Compound & Symmetry & System & Theory & Remark & Electron affinity (EA) [eV] & observed \\
\hline
rutile-type silicon(IV) oxide(001) surface & - & 5.4 Å film & HSE06@PBE & - & 3.20 & SiO2 (phase not stated): electron affinity = 0.9 eV \\
high-temperature clinoenstatite (magnesium metasilicate) & - & (001)-oriented surface, 9.8 Å film & PBE+D3 & - & 3.35 & - \\
indium(II) sulfide & P63/mmc, #194 & 2D form, 4 layers & PBE+D3(BJ) & - & 4.85 & - \\
zinc-blende ZnO(110) surface & - & 8.1 Å film & DFT-r2SCAN & - & 4.46 & ZnO (wurtzite, P63mc): electron affinity = 4.35 eV \\
GeSi3O8 & Immm & (001) surface, 9.2 Å film & DFT-PBE & - & 5.40 & - \\
ordered Ga0.5Al0.5N(100) surface & Pmn21, #31 & 4.8 Å film & DFT-PBE & - & 3.89 & - \\
WSSe & - & neutral W vacancy in a sheet, 36-atom cell & DFT-r2SCAN & doubtful & 4.89 & - \\
wurtzite CuCl & P63mc & (11-20) surface, 3.8 Å film & PBE+D3(BJ) & - & 3.24 & - \\
CaCd2P2 & P-3m1 & (11-20) surface, 8.5 Å film & DFT-PBEsol & - & 3.62 & - \\
ZnMg2O3 & - & (001)-oriented film, about 9 Å thick ({110} on the underlying cubic axes), with Ca for the outermost Mg & PBE+rVV10L & - & 1.72 & - \\
boron antimonide(110) surface & F-43m, #216 & 9.2 Å film & vdW-DF-cx & - & 4.65 & - \\
cesium monoxide(001) surface & Pnnm, #58 & 10.5 Å film & r2SCAN+D3(BJ)-ATM & - & 0.95 & Cs2O (phase not stated): electron affinity = 0.6 eV (approximate, layer in S-1 photocathode) \\
Bi2SnSe2Te2 & R3m, #160 & 2D form, 1 layer & DFT-HSE06 & doubtful & 4.18 & - \\
GeTiO4 & Cmmm & (100) surface, 9.7 Å film & DFT (LDA) & - & 6.96 & - \\
elemental silicon(111) surface & - & 12.6 Å film, hydrogen-capped & DFT-PBE & - & 3.78 & - \\
PbSbS2Br(100) surface & C2/m, #12 & 13.7 Å film & DFT-PBEsol & - & 4.31 & - \\
titanium orthosilicate(100) surface & C2/m, #12 & 8.9 Å film & DFT-r2SCAN & - & 4.25 & - \\
SnGeSSe(11-20) surface & R3m, #160 & 6.0 Å film & r2SCAN+rVV10 & - & 4.17 & - \\
Pb2SSe & P3m1 & (11-20) surface, 10.1 Å film & PBE+rVV10L & - & 2.98 & - \\
cadmium dichloride & R-3m, #166 & 2D form, 1 layer & r2SCAN+D3(BJ) & - & 3.68 & - \\
InAlO3 & R3m & (11-20) surface, 6.5 Å film & DFT (LDA) & - & 5.24 & - \\
Rb2SnF6 & P-3m1 & (10-10) surface, 21.4 Å film & HSE06@PBE & - & 1.75 & - \\
ordered Ga0.5Al0.5Te & P3m1, #156 & 2D form, 2 layers & PBE+D3 & - & 3.86 & - \\
WSe2 & - & sheet & DFT-PBE & - & 3.55 & - \\
In2Bi2As3Br3 & - & 2D form & rVV10 & doubtful & 5.21 & - \\
Al2InP2As(11-20) surface & P3m1, #156 & 10.0 Å film & PBEsol+D3 & - & 4.52 & - \\
GeSi2(100) surface & C2/m, #12 & 11.7 Å film, hydrogen-capped & optB88-vdW & - & 3.72 & - \\
germanium oxide & - & (101)-oriented film, about 7 Å thick & LAK & - & 4.70 & - \\
theta-aluminium oxide(100) surface & - & 17.2 Å film & HSE06@PBE & - & 2.01 & Al2O3 (phase not stated): electron affinity = 1.92 eV \\
ordered Sn0.5Ge0.25Si0.25(11-20) surface & R3m, #160 & 8.6 Å film, hydrogen-capped & HSEsol & - & 3.41 & - \\
ordered In0.5Ga0.5Bi(11-20) surface & P3m1, #156 & 9.2 Å film & DFT-PBE & - & 3.55 & - \\
silver bismuth sulphide(11-20) surface & R-3m, #166 & 4.1 Å film & DFT-PBEsol & - & 3.21 & - \\